Within r2SCAN, a neutral cadmium-on-zinc antisite defect (next to 1 Se and 3 Te) in Zn$_2$Cd$_2$SeTe$_3$ (Pm) (pure-element reservoirs, 32-atom supercell) is found to have an E$_{form}$ of 0.07 eV. A neutral tantalum-on-platinum antisite defect (site 4 of 4) in InPt$_9$Ta$_2$ (P4/mmm) (pure-element reservoirs, 24-atom supercell) was studied in optB88-vdW (remark: doubtful: it includes the strain energy of another functional's geometry), where its E$_{form}$ equals 0.50 eV. A neutral O interstitial in Al2NP (Pmn21) (32-atom cell, from the pure elements) was studied in r2SCAN+rVV10 (remark: doubtful: it includes the strain energy of another functional's geometry), where its E$_{form}$ equals -2.87 eV. Within HSE06, a neutral selenium-on-lead antisite defect in Pb$_2$SrCs$_2$Se$_4$ (C2/m) (pure-element reservoirs, 27-atom supercell) (remark: doubtful: it includes the strain energy of another functional's geometry) is found to have an E$_{form}$ of 1.44 eV.